[PBEsol + Boltzmann transport with a constant relaxation time] Heusler Cu2TiAl, crystal structure from r2SCAN (remark: the same calculation in r2SCAN missed its lab check on Hall coefficients for a constant mean free path): ordinary weak-field Hall coefficient at 295 K (negative if electron-like) = -2.09 ×10⁻¹⁰ m³/C
[a collision-limit estimate on r2SCAN-D4//PBE0-D3(BJ)] gas-phase reaction HfCl3(NEt2) → HfCl3 + NEt2 (remark: not checked against measurements): log10 of an upper bound on the high-pressure rate constant in s⁻¹ (200 °C) = -22.6, log10 of an upper bound on the high-pressure rate constant in s⁻¹ (300 °C) = -15.3, log10 of an upper bound on the high-pressure rate constant in s⁻¹ (400 °C) = -10.2